Computed values

ZrRhIrCu in #47
functional: r2SCAN meta-GGA
zirconium 4d density of states at the Fermi energy per eV per zirconium atom: 0.28
rhodium 4d density of states at the Fermi energy per eV per rhodium atom: 1.08
iridium 5d density of states at the Fermi energy per eV per iridium atom: 1.20
copper 3d density of states at the Fermi energy per eV per copper atom: 0.41